* Zr3SiB (#63): r2SCAN-L (remark: doubtful: it includes the strain energy of another functional's geometry) ΔH_f -0.64 eV/atom
* 3R beta-CuCNS: PBEsol+D3(BJ) (remark: doubtful: it includes the strain energy of another functional's geometry) ΔH_f 0.26 eV/atom
* SrCaGe2O6 (#123), 1/1 SL: MACE-MPA-0 (machine-learned potential) ΔH_f -2.34 eV/atom
* Nb5Cu (#65): DFT (LDA) (remark: doubtful: it includes the strain energy of another functional's geometry) ΔH_f 0.09 eV/atom
* CaPb2Te3 (#71): hybrid DFT (HSE06) ΔH_f -0.92 eV/atom
* TiTaNbCo (F-43m): hybrid DFT (HSE06) ΔH_f 0.11 eV/atom
* Mn5Co (Cmmm): MACE-MPA-0 (machine-learned potential) ΔH_f -0.04 eV/atom
* GeSeS (Pc), 1 + 1 superlattice: vdW-DF-cx (remark: doubtful: it includes the strain energy of another functional's geometry) ΔH_f -0.28 eV/atom
* Sc4CoZnGa2 (#166): SevenNet-0 (machine-learned potential) ΔH_f -0.52 eV/atom
* Co4Pt2Cu3Ni3 (#25), 1/1 SL: DFT (r2SCAN) (remark: doubtful: it includes the strain energy of another functional's geometry) ΔH_f 0.03 eV/atom
* Ag2ZnGeTe4 (I-4): DFT (r2SCAN) ΔH_f -0.22 eV/atom
* Sr2AlInBi4 (#51), 2/2 SL: DFT (PBEsol) ΔH_f -0.41 eV/atom
* Ti4CO2N (#123), 1/1 SL: DFT (r2SCAN) ΔH_f -2.09 eV/atom
* ScZr3P2 (#107): DFT (r2SCAN) ΔH_f -1.14 eV/atom
* RbKO2 (#39), 1/1 SL: PBEsol+D3(BJ) (remark: doubtful: it includes the strain energy of another functional's geometry) ΔH_f -1.19 eV/atom
* InIr5 (#164): DFT (LDA) (remark: doubtful: it includes the strain energy of another functional's geometry) ΔH_f 0.16 eV/atom